{"formula": "ZrCrPt6", "sg": "P4/mmm", "xc": "r²SCAN", "density of states at the Fermi energy including spin-orbit interaction [per eV per atom]": 0.90, "atomisation energy per atom including spin-orbit effects [eV per atom]": 5.69}
{"formula": "Y-Au-Ga compound YAu7Ga5", "sg": "Imm2, no. 44", "xc": "r²SCAN", "bare Drude plasma energy [eV]": 4.23, "minimum unscreened plasma energy over polarizations [eV]": 3.67, "lowest plasmon energy ħω_pl [eV]": 11.99, "plasmonic quality factor −ε1/ε2 at 633 nm": 0.90, "solar absorptance of an opaque sample [%]": 26, "daylight transmission at 10 nm thickness [%]": 20}
{"formula": "Ca3Th2UN6 (calcium thorium uranium nitride)", "sg": "C2/m, no. 12", "xc": "r²SCAN", "atomic volume [Å³/atom]": 16}
{"formula": "SnSe2 (tin selenide)", "sg": "Fd-3m, no. 227", "xc": "r2SCAN + SOC", "VB spin splitting [meV]": 0.00, "coefficient α of the SOC-induced valence-band spin splitting [eV Å]": 0.00, "CB split-off energy [eV]": 0.023, "spin-splitting energy ΔE (CB) [meV]": 0.00, "conduction-band spin-splitting coefficient α [eV Å]": 0.00}
{"formula": "K3ScU2O9 (potassium scandium uranium oxide)", "sg": "P-3m1, no. 164", "xc": "r2SCAN + SOC", "VB spin splitting [meV]": 0.00, "coefficient α of the SOC-induced valence-band spin splitting [eV Å]": 0.00, "spin-splitting energy ΔE (CB) [meV]": 0.00, "conduction-band spin-splitting coefficient α [eV Å]": 0.00}
{"formula": "Ba-Ag-Au compound Ba3AgAu", "sg": "Pnma, no. 62", "xc": "r²SCAN", "Ba 5d PDOS at EF (states/eV/Ba atom)": 0.88, "Ag 4d PDOS at EF (states/eV/Ag atom)": 0.026, "Au 5d PDOS at EF (states/eV/Au atom)": 0.033}
{"formula": "Hf-Ru-Al compound HfRu5Al4", "sg": "P4/mmm, no. 123", "xc": "r²SCAN", "Vzz(Hf) [×10²¹ V/m²]": -0.99, "EFG asymmetry (Hf)": 0.00, "magnitude of the Hf quadrupole coupling constant [MHz]": 80.6, "highest Hf NQR frequency [MHz]": 17.3}
{"formula": "Mg-Pt-Zn compound Mg3Pt2Zn", "sg": "Pnma, no. 62", "xc": "r²SCAN", "density of states at the Fermi energy including spin-orbit interaction [per eV per atom]": 0.31, "atomisation energy per atom including spin-orbit effects [eV per atom]": 3.48}